Simulation summary

r²SCAN run on MoSi2 (I4/mmm), Au migration by the interstitial mechanism finished: Bader charge of Au in the lowest-energy configuration = -2.55 e, local magnetic moment on Au in the most stable configuration = 0.0 μ_B, defect-induced volume change upon relaxation, lowest-energy state = 29.2 Å3, shortest Au–Si interatomic distance in the most stable configuration = 2.23 Å, shortest Au–Mo interatomic distance in the most stable configuration = 2.67 Å
HISS run on α-quartz silicon(IV) oxide, Os incorporated on the Si sublattice (OsSi), net spin moment: 2 μB for charge +2, 1 μB for charge +1 (remark: the spin is unsure; this method missed its lab check) finished: (+/2+) defect level above the top of the valence band = 1.32 eV, (+/2+) defect level below the bottom of the conduction band = 7.65 eV
detailed balance with unit sticking on rev-vdW-DF2 run on CH4 adsorbed on Si-terminated IrSi(011) (axes b < a < c) (remark: this method missed its lab check on binding energies) finished: base-10 logarithm of the desorption rate constant in s⁻¹ at 200 °C = 11.2, base-10 logarithm of the desorption rate constant in s⁻¹ at 300 °C = 11.3, base-10 logarithm of the desorption rate constant in s⁻¹ at 400 °C = 11.3
PBEsol run on F solute at the 52.2° asymmetric (3 -4 0)/(2 -11 10) boundary, Σ75, in FCC Cu, putative ground state, 2.09 solutes/nm² (remark: not checked against measurements) finished: per-solute average segregation energy vs. the ground-state site in bulk Cu, negative if bound = -1.28 eV
r²SCAN run on glassy InGaZnO4, In atom (bonded to 6 O; to 5 O without the defect; 3.12 Å from the defect) at interstitial H (charge -1; as a hydroxyl; nearest metals Zn at 2.2 Å, Ga at 2.2 Å, Ga at 2.6 Å, Zn at 2.8 Å and In at 3.1 Å) (remark: not checked against measurements; a learned potential made the glass; metals trap two of the electrons, and in HSE06 such forms are almost never as stable as charge +1; includes a lasting rearrangement of the glass; without the cell's charged background, about 0.2 eV higher per unit of positive charge; with the core hole its sign may differ) finished: initial-state In 1s core-level binding energy shift relative to the In average in the defect-free film = 0.34 eV, initial-state ΔBE(In 1s) vs. the same atom without the defect = -0.04 eV
r2SCAN+rVV10 run on dimerized Si(100)-(2×1) with one terminal Si-H bond per dimer atom, etch step (*Si)2(*SiH)SiH + HCl(g) → (*Si)2SiHCl + *SiH2 (HCl breaking the Si-Si dimer bond; doped with As; As in place of a subsurface Si, two bonds from the site), periodic slab with a lateral area of 1.18 nm² finished: Δμ⊥ per cell (initial surface → TS, outward positive) = -0.66 e Å, q_Hirshfeld(reacting Cl, TS) = -0.20 e, q_Hirshfeld(reacting H, TS) = -0.02 e
r2SCAN+rVV10 run on 180° domain wall of (100) orientation in ZrO2 in its polar orthorhombic Pca2_1 structure, with the tetragonal pattern reversed and the polar layers in register, strained across the polar axis by +1.5% along a and 0% along b (remark: not checked against measurements) finished: domain wall energy = 260.9 mJ/m², coherent wall-motion barrier per step with O passing through the cation plane = 21.7 mJ/m², field that removes the barrier for the whole wall to move at 0 K (with oxygen crossing the cation plane) = 2.2 MV/cm, polarization jump across the wall, with O passing through the cation plane = 135.3 μC cm⁻², domain-wall expansion (wall-normal) = -7 pm
r²SCAN run on Ni→Ru substitution (Ni in place of Ru) at the Σ3 (111)[1-10] symmetric tilt GB in CsCl-structure RuAl, on a Ru site at a distance of 2.6 Å from the grain boundary plane, 1 solute atom per 0.62 nm² of boundary (remark: not checked against measurements) finished: segregation energy E_seg (zero: solute substituting in bulk RuAl, negative: bound) = 0.20 eV
RPA+rSE@PBEsol//r2SCAN+rVV10 run on HF adsorbate on β-phase Si3N4(0001) with 6.0 F and 6.0 NH per nm², adsorbed as the whole molecule, 0.67 per square nanometre (remark: not checked against measurements) finished: adsorption energy (negative if bound) = -0.34 eV
r2SCAN+rVV10//rev-vdW-DF2 run on surface reaction HCOO_ads → HCO_ads + O_ads on single-crystal Ir(211) (remark: not checked against measurements) finished: energy of reaction with all species adsorbed separately = 0.02 eV
LAK on r2SCAN geometries run on β-Ga2O3 (space group C2/m) doped with 1.6×10²¹ cm⁻³ Sn (4.17% substitution on the Ga sublattice), periodic supercell, dopant charge state q = 0, site next to 6 O, undoped r2SCAN cell parameters, site point group m, SOC not included (remark: the same calculation in HSE06 missed its lab check) finished: optical m* for n-type carriers = 0.485 m₀, Drude plasma frequency = 2.12 eV
LDA run on rutile TiO2 with 1 In for Ti and 1 F for O in 8 formula units, lowest arrangement found, stress-free, space group Cm, the ideal rutile cell's axes a ≤ b, single domain at 0 K and fixed strain (remark: the same calculation in r2SCAN+rVV10 missed its lab check; undoped rutile TiO2 comes out much too soft) finished: dielectric constant along b between fields of ±1 MV/cm = 116, change in b-axis polarization from 0 to 1 MV/cm, for the stiffer sign of the field = 9.48 μC cm⁻², energy storage density at 1 MV/cm along b, in the stiffer direction = 4.48 J/cm³, electric-field-induced polarisation under 1 MV/cm in the more polarisable sense of the b axis = 10.86 μC cm⁻², stored energy density ∫E dP from 0 to 1 MV/cm along b, on the softer side of the P–E curve = 5.28 J/cm³
r2SCAN with semicore states run on a-In-Zn-O (cation ratio In:Zn = 5:1), In atom (bonded to 6 O at 2.10 to 2.36 Å), defect-free quenched configuration #1 (remark: such values missed their lab check, which had only other elements; a learned potential made the glass) finished: ¹¹⁵In quadrupolar coupling constant C_Q = 209 MHz
r2SCAN ΔSCF run on monoclinic HfO2 (P21/c), Zr on Hf's site next to interstitial H, charge +1, atom: Hf with 7 O at 2.07 to 2.18 Å and 1 H at 2.35 Å, 2.4 Å from the defect (remark: such values missed their lab check, which had only other elements; the frozen core may make Hf's shifts 10 to 20% too large) finished: Hf 4f core-level shift relative to the perfect crystal = 0.36 eV, initial-state component of the hafnium 4f XPS chemical shift, referenced to the defect-free host = 0.36 eV, final-state relaxation contribution to the Hf 4f BE shift from the perfect-lattice value = 0.00 eV
r²SCAN run on the Σ3 (55-1)/(117)[1-10] asymmetric tilt grain boundary in diamond-cubic C (remark: the boundary was relaxed in a higher electronic state) finished: minimum C-C distance = 1.43 Å
PBEsol on rescaled r2SCAN geometries run on aluminium (Fm-3m), free-standing 0.69 nm thick (111) film, 3 atomic layers thick, top surface covered by an ordered chlorine overlayer at 7.3 atoms nm⁻², T = 300 K, current ∥ [1-21] (remark: not checked against measurements; partly reconstructed from the ideal cut; the adsorbed atoms are so close that they probably repel and overlap) finished: ballistic conductance per unit width = 13.4 G₀/nm, ballistic Landauer conductance per cross-sectional area G/A = 1.49 ×10¹⁵ S/m², ballistic conductance per area normalized to the bulk value = 0.994, conductivity normalised by its bulk value at the same constant τ = 0.852, G_bal/G_bal,clean along the same crystal direction = 1.18